According to ωB97M-V//r2SCAN+rVV10, the reaction O-TaCl4* + AlHMe2 → O-TaHCl3* + AlMe2Cl (ligand swap with a co-reactant; following O-H* + TaCl5 → O-TaCl4* + HCl; the grafted Ta is bonded to one O and one OH of the surface) on α-cristobalite SiO2(101) with 4.9 Q3 silanols (single Si-OH) per nm² (periodic surface cell, 1.63 nm²) (remark: not checked against measurements; the saddle may be that of another motion) has an activation barrier (from the adsorbed state) of 0.57 eV, a transition-state energy (relative to the separated reactants) of -0.71 eV, a reverse barrier (from the adsorbed products) of 0.92 eV and an overall barrier (largest rise from any state to a later one, desorption included) of 1.18 eV. At the r2SCAN+rVV10 level, the band of the Al-O stretch of OH bonded to Al (mixed with the motion of the slab's own bonds; 2 modes per cell) at the reacting site after the step O-H* + SiMe3(NMe2) → O-SiMe3* + HNMe2 on AlN(10-10), with one OH on each top Al and one H on each top N (0.9 nm² cell) (remark: the product may have lower forms) shows a harmonic wavenumber of the band's lowest mode of 781 cm-1 and a harmonic wavenumber of the band's highest mode of 795 cm-1. According to hybrid DFT (HSE06), the Ti_Hf-F_O associate in ferroelectric orthorhombic HfO2 (charge 0, spin 1/2, on the O site with 3 Hf at a mean 2.10 Å, about C1 symmetry, nucleus: Ti with 6 O at 2.04 to 2.39 Å and 1 F at 2.15 Å, part of the defect and with the most spin) (remark: not checked against measurements; the electron may be partly the host's own) has a quadrupole coupling eQVzz/h of ⁴⁷Ti of 52.1 MHz and a field-gradient asymmetry η of 0.35. At the PBEsol on HSE06 geometries level, the Mg_Si-Ga_Si associate in 4H-SiC (space group P63mc) (4H polytype, charge -1, spin 1, on the hexagonal site of Si and the quasi-cubic site of Si, about C1 symmetry, nucleus: Ga with 4 C at 1.98 to 1.99 Å, part of the defect, 1.98 Å from the atom with the most spin) (remark: the ground state is unsure; the isotropic part lacks core polarization) shows an isotropic ⁶⁹Ga hyperfine coupling a of -35.2 MHz and an axial ⁶⁹Ga hyperfine coupling b (A∥ = a + 2b) of 1.57 MHz. At the HISS level, an N vacancy near the interface of SiO2 on Si3N4 (model 2) (distance to interface 2 = 2.2 Å, in a-Si3N4, Si coordination number 3) (remark: one site in one model; the defect moves or rebonds away from this site; the same calculation in HSE06 missed its lab check) shows an effective correlation energy U (charge -2) of -0.35 eV. According to harmonic transition-state theory on rev-vdW-DF2, the bond-breaking step that turns adsorbed CHOH into adsorbed HCO plus hydrogen adatom on Hf/N-terminated HfN(100) (remark: this method missed its lab check on barriers) has a log10 of the forward rate constant in s⁻¹ (200 °C) of 7.3, a log10 of the forward rate constant in s⁻¹ (300 °C) of 8.2, a log10 of the forward rate constant in s⁻¹ (400 °C) of 8.8 and a log10 of the backward rate constant in s⁻¹ (300 °C, per site at unit coverages) of -4.4. According to r2SCAN+rVV10//rev-vdW-DF2, the bond-breaking step that turns adsorbed CH3C(C)NH2 into adsorbed CH2C(C)NH2 plus hydrogen adatom on Co/Si-terminated CoSi2(110) (remark: the same calculation in rev-vdW-DF2 missed its lab check; the barrier may be too low, as DFT didn't follow the whole path) has an activation barrier from the adsorbed reactant of 1.10 eV. At the PBEsol on rescaled r2SCAN geometries level, the Cu-C pair (Cu on Ru's site and interstitial C) in RuAl (space group Pm-3m) (CsCl type structure, 108-site supercell, 3.73 Å apart, sharing 1 host neighbour, C beside 2 Al and 4 Ru) (remark: not checked against measurements) shows a binding energy (positive if they attract) of -0.125 eV. At the DFT (r2SCAN) level, La on Zr's site next to Y on Zr's site in HfZrO4 (space group Pc) (an ordered alloy, in its lowest form at each charge) (remark: the pair may not be bound; not checked against measurements) shows a relaxation volume (charge -2, Fermi level at the valence band top) of 21.3 Å³, a relaxation volume (charge -2, Fermi level at the conduction band bottom) of 17.1 Å³, a slope of the formation energy with tensile biaxial strain in the (001) plane (charge -2, Fermi level at the valence band top) of -348 meV/% and a slope of the formation energy with tensile strain under uniaxial stress along [100] (charge -2, Fermi level at the valence band top) of -45 meV/%. According to r2SCAN+rVV10, a C atom (bonded to 3 H and Pt; one of 3 alike) of intact adsorbed Pt(MeCp)Me3 on (-111)-oriented monoclinic ZrO2 after surface hydroxylation (4.5 × 10¹⁴ OH/cm² in bridging sites) (surface coverage 0.75 nm⁻²) has a bond length C-H of 1.09 Å, a bond length C-Pt of 2.06 Å and a height above the adsorbate-free surface's top heavy atom of 4.2 Å. At the r2SCAN+rVV10 level, the reaction O-H* + AlMe3 → O-AlMe2* + CH4 (first ligand exchange) on Si0.5Ge0.5(100) with OH-terminated Si and H-terminated Ge on every dimer, on alternate sides of the row (periodic surface cell, 1.22 nm²) (remark: one random arrangement of the alloy) shows a H-C distance at the transition state (a bond that the reaction forms) of 1.54 Å, a Al-O distance at the transition state (a bond that the reaction forms) of 1.86 Å, a O-H distance at the transition state (a bond that the reaction breaks) of 1.14 Å, a Al-C distance at the transition state (a bond that the reaction breaks) of 2.09 Å and a lower bound on the transition state's imaginary frequency of 1081 cm-1. According to PBE0-D3(BJ)/SMD//B3LYP-D4 with no outer waters, the aqueous equilibrium [TiO(OH)4]²⁻ + C4H6O5 ⇌ [Ti(C4H3O5)(OH)3]²⁻ + 2 H2O (ligand, in any protonation state: L-malate) (remark: not checked against measurements, and ωB97M-V/SMD's mean absolute error on binding constants is 9.3 log units) has a log10 of the equilibrium constant at 25 °C of 25.9. At the HSE06 on r2SCAN geometries level, an In atom (bonded to 5 O and 1 H; to 5 O without the defect; 1.78 Å from the defect) at an O vacancy holding one H (charge +1; as H on metal; the missing O was bonded to 3 In and 1 Zn; nearest metals In at 1.8 Å, Zn at 2.0 Å, In at 2.2 Å, Ga at 3.5 Å and Zn at 3.7 Å) in amorphous 2:1:2 indium-gallium-zinc oxide (remark: such values missed their lab check, which had only other elements; a learned potential made the glass; includes a lasting rearrangement of the glass) shows a quadrupole coupling C_Q of ¹¹⁵In of -176 MHz. According to r2SCAN ΔSCF on r2SCAN+rVV10 geometries, a C atom (bonded to H and 2 C; C-C 1.38 to 1.43 Å) of intact adsorbed Pt(MeCp)Me3 on clean (10-10) surface of GaN (surface coverage 1.01 nm⁻²) (remark: its lab check passed, but had no case like this; partly dissociated, with a bond stretched by over 18%; at best metastable, as a reacted form is lower) has a core-level C 1s binding energy (from the vacuum level of the adsorbate-free surface, calibrated to one measured line) of 289.15 eV. According to r2SCAN molecular dynamics, one impact of a neutral 50 eV Ar atom on F- and NH-containing amorphous Si3N4 after atomic rearrangement (incident at 75° from the normal, on a line that passes 1.95 Å from F 0.4 Å below the top and 1.99 Å from H 0.7 Å above the top, slab at 0 K, depths below the host's highest atom, negative above it) (remark: one trajectory, not a mean; a learned potential made the glass) has a kinetic energy of the slab (at 168.6 fs) of 2.55 eV and a kinetic energy of the slab (at 249.6 fs) of 1.62 eV. At the rev-vdW-DF2 level, F-precovered Ru(0001) (11.8 F per nm²) with adsorbed CH2OH (cell cross-section 1.02 nm^2) (remark: the layer rearranges into a higher form than its reference, and a lower one may exist) shows a shortest bond from adsorbate C to surface Ru of 2.14 Å, a shortest bond from adsorbate O to surface Ru of 2.19 Å, a C-H bond length within the adsorbate of 1.10 Å, a C-O bond length within the adsorbate of 1.44 Å and a O-H bond length within the adsorbate of 1.01 Å.